{"formula": "ZrCs2I6", "sg": "Fm-3m, No. 225", "xc": "rev-vdW-DF2", "energy to give off solid I [eV per I atom]": 1.24}
{"formula": "CsSnI3", "sg": "Cmcm", "xc": "r2SCAN+rVV10", "remark": "the crystal is unstable", "energy to give off solid I [eV per I atom]": 0.84}
{"formula": "ThAsI", "sg": "R-3m, No. 166", "xc": "r2SCAN+D4", "remark": "the crystal is unstable", "energy to give off solid I [eV per I atom]": 0.87}
{"formula": "PtRa3I4", "sg": "P63/m, No. 176", "xc": "r2SCAN+rVV10", "remark": "the crystal is unstable", "energy to give off solid I [eV per I atom]": 2.15}